DFT results

1. Y2ScInS6 (R3), Vac_Sc center: r²SCAN with HSE06 band edges (remark: further charges may be stable) transition level above valence band (+3/+1) 0.65 eV, transition level below conduction band (+3/+1) 1.99 eV, transition level above valence band (+1/-1) 1.03 eV, transition level below conduction band (+1/-1) 1.62 eV, transition level above valence band (-1/-3) 1.34 eV, transition level below conduction band (-1/-3) 1.31 eV
2. ThNI (P4/nmm), Mn_Th center: r²SCAN+rVV10 with HSE06 band edges (remark: further charges may be stable) transition level above valence band (+1/0) 0.39 eV, transition level below conduction band (+1/0) 3.32 eV, transition level above valence band (0/-1) 0.56 eV, transition level below conduction band (0/-1) 3.15 eV, transition level above valence band (-1/-2) 2.79 eV, transition level below conduction band (-1/-2) 0.93 eV
3. Bi2O2(SeO4) (Ccce), Sn_Bi center: r²SCAN with HSE06 band edges (remark: further charges may be stable) zero phonon line (hole capture at charge -1) 2.20 eV, relaxation energy (hole capture at charge -1) 1.14 eV, mean phonon energy (hole capture at charge -1) 46 meV, lower bound on the Huang Rhys factor (hole capture at charge -1) 25.0, classical barrier to nonradiative capture (hole capture at charge -1) 0.25 eV, emission peak if radiative (hole capture at charge -1) 1.06 eV
4. (100) MnPd5S surface (P4/mmm), MnPd2-terminated, with Pd3S beneath and, on the other side, Pd3S-terminated, with MnPd2 beneath: r²SCAN mean surface energy 1.40 J/m², mean tensile surface stress averaged over directions 1.4 N/m
5. zincblende GaAs, Cu_Ga-N_As: HSE06 net spin moment (charge -1) 1 μB, net spin moment (charge -2) 0 μB
6. Ba2Zn2Bi2O (P63/mmc), Vac_Zn^× center, Zn-rich: r²SCAN+rVV10 unrelaxed formation energy 1.63 eV
7. In2TeSe2 (I41md), N on Te's site: r²SCAN+rVV10 with HSE06 band edges unpaired electrons (charge 0) 1, unpaired electrons (charge -1) 0.00
8. BaSbO2Cl (Cmcm), S_Cl center: r²SCAN with HSE06 band edges unpaired electrons (charge +1) 0.00, unpaired electrons (charge 0) 1, unpaired electrons (charge -1) 0.00
9. HfZrO4 (Pc), La on Zr's site next to a vacancy of O, an ordered alloy: PBE0 binding energy (positive if they attract) (La_Zr(0) + v_O(+2) → La_Zr–v_O(+2)) 0.90 eV, binding energy (positive if they attract) (La_Zr(-1) + v_O(+2) → La_Zr–v_O(+1)) 1.20 eV, binding energy (positive if they attract) (La_Zr(-1) + v_O(+1) → La_Zr–v_O(0)) 1.01 eV, binding energy (positive if they attract) (La_Zr(-1) + v_O(0) → La_Zr–v_O(-1)) 0.31 eV, binding energy (positive if they attract) (La_Zr(-1) + v_O(-2) → La_Zr–v_O(-3)) 0.27 eV
10. V2O5 (Pnma), Cr_V center, site 4c at 0.37 0.25 0.02: HSE06 (remark: further charges may be stable) transition level above valence band (+1/0) 1.17 eV, transition level below conduction band (+1/0) 2.39 eV
11. (101) CaZnSbF surface (P4/nmm), Ca-terminated, with ZnF beneath, from the bulk band edges: HSE06 electron affinity 2.25 eV
12. BiNi9TeS8 (P4/mmm), neutral Te vacancy, Te-rich: r²SCAN unrelaxed formation energy 1.32 eV, change of net moment 0.0 μB